* ligand redistribution InCl₃(g) + SiH₂I₂(g) → InCl₂I(g) + SiH₂ClI(g): transition-state theory with Eckart tunneling on ωB97M-V//ωB97X-D3(BJ) (remark: not checked against measurements) log10 of the rate constant in cm³ molecule⁻¹ s⁻¹ (100 °C, high-pressure limit) -18.6, log10 of the rate constant in cm³ molecule⁻¹ s⁻¹ (200 °C, high-pressure limit) -17.9, log10 of the rate constant in cm³ molecule⁻¹ s⁻¹ (300 °C, high-pressure limit) -17.3, log10 of the rate constant in cm³ molecule⁻¹ s⁻¹ (400 °C, high-pressure limit) -17.0
* ligand redistribution Ti(CH₃)Cl₃(g) + SiH₂Cl₂(g) → TiH(CH₃)Cl₂(g) + SiHCl₃(g): transition-state theory with Eckart tunneling on ωB97M-V//ωB97X-D3(BJ) (remark: not checked against measurements) log10 of the rate constant in cm³ molecule⁻¹ s⁻¹ (100 °C, high-pressure limit) -30.5, log10 of the rate constant in cm³ molecule⁻¹ s⁻¹ (200 °C, high-pressure limit) -27.2, log10 of the rate constant in cm³ molecule⁻¹ s⁻¹ (300 °C, high-pressure limit) -25.1, log10 of the rate constant in cm³ molecule⁻¹ s⁻¹ (400 °C, high-pressure limit) -23.5
* gas-phase protolysis MoHCp(CO)3 + HI → MoHI(CO)3 + CpH: transition-state theory with Eckart tunneling on r2SCAN-D4//ωB97X-D3(BJ) (remark: the same calculation in ωB97M-V missed its lab check on rates) log10 of the rate constant in cm³ molecule⁻¹ s⁻¹ (100 °C, high-pressure limit) -31.5, log10 of the rate constant in cm³ molecule⁻¹ s⁻¹ (200 °C, high-pressure limit) -27.7, log10 of the rate constant in cm³ molecule⁻¹ s⁻¹ (300 °C, high-pressure limit) -25.2, log10 of the rate constant in cm³ molecule⁻¹ s⁻¹ (400 °C, high-pressure limit) -23.5
* gas-phase proton-transfer reaction Hf(CH₃O)₃F + CH₃OH → Hf(CH₃O)₄ + HF: transition-state theory with Eckart tunneling on r2SCAN-D4//ωB97X-D3(BJ) (remark: the same calculation in ωB97M-V missed its lab check on rates; in ωB97M-V at 300 °C it's limited by the products' separation, so only an upper bound) log10 of the rate constant in cm³ molecule⁻¹ s⁻¹ (100 °C, high-pressure limit) -17.8, log10 of the rate constant in cm³ molecule⁻¹ s⁻¹ (200 °C, high-pressure limit) -16.3, log10 of the rate constant in cm³ molecule⁻¹ s⁻¹ (300 °C, high-pressure limit) -15.4, log10 of the rate constant in cm³ molecule⁻¹ s⁻¹ (400 °C, high-pressure limit) -14.8
* gas-phase ligand exchange W((CH3)3CN)2(N(CH3)2)2 + Si2H6 → WH((CH3)3CN)2(N(CH3)2) + CH3N(CH3)SiH2SiH3: transition-state theory with Eckart tunneling on PBE0-D3(BJ)//ωB97X-D3(BJ) (remark: not checked against measurements) log10 of the rate constant in cm³ molecule⁻¹ s⁻¹ (100 °C, high-pressure limit) -21.7, log10 of the rate constant in cm³ molecule⁻¹ s⁻¹ (200 °C, high-pressure limit) -20.6, log10 of the rate constant in cm³ molecule⁻¹ s⁻¹ (300 °C, high-pressure limit) -19.8, log10 of the rate constant in cm³ molecule⁻¹ s⁻¹ (400 °C, high-pressure limit) -19.3
* gas-phase proton-transfer reaction PtF₆ + HI → PtF₅I + HF: transition-state theory with Eckart tunneling on PBE0-D3(BJ)//ωB97X-D3(BJ) (remark: the same calculation in ωB97M-V missed its lab check on rates; in ωB97M-V at 300 °C it's limited by collisions, so only an upper bound; one step's saddle wasn't found in DFT; overstated, as the saddle lies below the reactants; strong spin-orbit coupling is left out) log10 of the rate constant in cm³ molecule⁻¹ s⁻¹ (100 °C, high-pressure limit) -9.6, log10 of the rate constant in cm³ molecule⁻¹ s⁻¹ (200 °C, high-pressure limit) -9.6, log10 of the rate constant in cm³ molecule⁻¹ s⁻¹ (300 °C, high-pressure limit) -9.5, log10 of the rate constant in cm³ molecule⁻¹ s⁻¹ (400 °C, high-pressure limit) -9.5
* gas-phase proton-transfer reaction MoO₂Cl₂ + CH₃CH₂OH → MoO₂(CH₃CH₂O)Cl + HCl: transition-state theory with Eckart tunneling on r2SCAN-D4//ωB97X-D3(BJ) (remark: the same calculation in ωB97M-V missed its lab check on rates) log10 of the rate constant in cm³ molecule⁻¹ s⁻¹ (100 °C, high-pressure limit) -16.6, log10 of the rate constant in cm³ molecule⁻¹ s⁻¹ (200 °C, high-pressure limit) -16.3, log10 of the rate constant in cm³ molecule⁻¹ s⁻¹ (300 °C, high-pressure limit) -16.0, log10 of the rate constant in cm³ molecule⁻¹ s⁻¹ (400 °C, high-pressure limit) -15.8
* the gas-phase ligand exchange InH(CH3)2 + SiH4 → InH2(CH3) + SiH3CH3: transition-state theory with Eckart tunneling on PW6B95-D3(BJ)//ωB97X-D3(BJ) (remark: not checked against measurements) log10 of the rate constant in cm³ molecule⁻¹ s⁻¹ (100 °C, high-pressure limit) -30.9, log10 of the rate constant in cm³ molecule⁻¹ s⁻¹ (200 °C, high-pressure limit) -27.2, log10 of the rate constant in cm³ molecule⁻¹ s⁻¹ (300 °C, high-pressure limit) -24.8, log10 of the rate constant in cm³ molecule⁻¹ s⁻¹ (400 °C, high-pressure limit) -23.0
* formation of CoH(CH₃)Cl₂ from CoCl₂ and CH₄ by gas-phase oxidative addition: transition-state theory with Eckart tunneling on PBE0-D3(BJ)//ωB97X-D3(BJ) (remark: the same calculation in ωB97M-V missed its lab check on rates; needs a change of spin, so may be far slower; may be far slower at low pressure) log10 of the rate constant in cm³ molecule⁻¹ s⁻¹ (100 °C, doublet path, high-pressure limit) -43.3, log10 of the rate constant in cm³ molecule⁻¹ s⁻¹ (200 °C, doublet path, high-pressure limit) -36.6, log10 of the rate constant in cm³ molecule⁻¹ s⁻¹ (300 °C, doublet path, high-pressure limit) -32.2, log10 of the rate constant in cm³ molecule⁻¹ s⁻¹ (400 °C, doublet path, high-pressure limit) -29.1
* the gas-phase protolysis MoO2(acac)2 + HN(CH3)2 → MoO2(N(CH3)2)(acac) + Hacac, Hacac: acetylacetone (enol), acac: acetylacetonate: transition-state theory with Eckart tunneling on PBE0-D3(BJ)//ωB97X-D3(BJ) (remark: the same calculation in ωB97M-V missed its lab check on rates) log10 of the rate constant in cm³ molecule⁻¹ s⁻¹ (100 °C, high-pressure limit) -17.2, log10 of the rate constant in cm³ molecule⁻¹ s⁻¹ (200 °C, high-pressure limit) -16.8, log10 of the rate constant in cm³ molecule⁻¹ s⁻¹ (300 °C, high-pressure limit) -16.5, log10 of the rate constant in cm³ molecule⁻¹ s⁻¹ (400 °C, high-pressure limit) -16.3
* Mo(N(CH₃)₂)4 + Si₂H₆ → Mo(N(CH₃)₂)3(SiH₃) + SiH₃N(CH₃)₂ (silylation, gas phase): transition-state theory with Eckart tunneling on r2SCAN-D4//ωB97X-D3(BJ) (remark: not checked against measurements; needs a change of spin, so may be far slower; another path may be far faster) log10 of the rate constant in cm³ molecule⁻¹ s⁻¹ (100 °C, singlet path, high-pressure limit) -25.5, log10 of the rate constant in cm³ molecule⁻¹ s⁻¹ (200 °C, singlet path, high-pressure limit) -23.4, log10 of the rate constant in cm³ molecule⁻¹ s⁻¹ (300 °C, singlet path, high-pressure limit) -22.0, log10 of the rate constant in cm³ molecule⁻¹ s⁻¹ (400 °C, singlet path, high-pressure limit) -21.0